clean NiSi(010) slab (Miller indices referred to the Pnma cell with b shortest), surface Si atom (bonded to 4 Ni, and to N of the adsorbate; 0.2 Å above the adsorbate-free surface's top heavy atom) beside intact adsorbed N2O, coverage 0.89 × 10¹⁴ cm⁻² / r²SCAN+rVV10 (remark: the thin slab distorts; the surface is metastable, as it has a lower form; at best metastable, as a reacted form is lower; a bond of the surface opens) / shortest Si–Ni bond length: 2.30 Å / longest Si-Ni bond distance: 2.51 Å / substrate–adsorbate bond distance d(Si–N): 1.79 Å